Computed values

At the r2SCAN+rVV10 level, InAsSe in C2/m shows a G of 15 GPa and an E of 39 GPa. At the r2SCAN level, CoPd2Pt2 in I4/mmm shows a G of 82 GPa and an E of 219 GPa. According to r2SCAN, Rh2SnAs in Pmn21 has a G of 64 GPa and an E of 169 GPa. According to r2SCAN, GdP5 in P21/m has a G of 43 GPa and an E of 106 GPa. At the r2SCAN+U level, Ti7O13 in P-1 shows a G of 93 GPa and an E of 242 GPa. At the r2SCAN level, Cd3O2S in Cc shows a G of 16 GPa and an E of 45 GPa. At the r2SCAN level, FeCr2Te4 in C2/m shows a G of 28 GPa and an E of 71 GPa. At the r2SCAN level, Ho2RhGe2 in C2/m shows a G of 57 GPa and an E of 146 GPa. According to r2SCAN+rVV10, Cd2SnSe4 in I-4 has a G of 16 GPa and an E of 42 GPa. At the r2SCAN+rVV10 level, Sr2HgSe3 in Cc shows a G of 20 GPa and an E of 51 GPa. At the r2SCAN level, NbIn31P32 in P-43m shows a G of 34 GPa and an E of 87 GPa. At the r2SCAN level, beta-germanium nitride in P63/m shows a G of 88 GPa and an E of 230 GPa. Experiment gives Ge3N4 (γ, spinel, Fd-3m) a shear modulus of 141 GPa (nanoindentation). At the r2SCAN level, ordered Hf0.8Zr0.2C in I4/m shows a G of 189 GPa and an E of 451 GPa. At the r2SCAN level, magnesium hafnate in R-3 shows a G of 82 GPa and an E of 211 GPa. According to r2SCAN, ReAlGe in I4mm has a G of 164 GPa and an E of 390 GPa. At the r2SCAN level, RuRh2 in Amm2 shows a G of 187 GPa and an E of 464 GPa. At the r2SCAN level, Y2Sc2O in P4/mmm shows a G of 46 GPa and an E of 113 GPa. According to r2SCAN+rVV10, Nb2Te in C2/m has a G of 49 GPa and an E of 129 GPa. At the r2SCAN level, Y5Ir2Au in I4/mcm shows a G of 21 GPa and an E of 59 GPa. According to r2SCAN+rVV10, Ba2Ca2Bi3 in Fdd2 has a G of 12 GPa and an E of 32 GPa. At the r2SCAN level, Hf3Ni2Si3 in Cmcm shows a G of 102 GPa and an E of 257 GPa. At the PBEsol level, TaPd in P4/nmm shows a G of 74 GPa and an E of 200 GPa. According to r2SCAN+rVV10, La3AgSnSe7 in P63 has a G of 28 GPa and an E of 71 GPa. According to r2SCAN, ScZr2Bi in I-4 has a G of 40 GPa and an E of 102 GPa.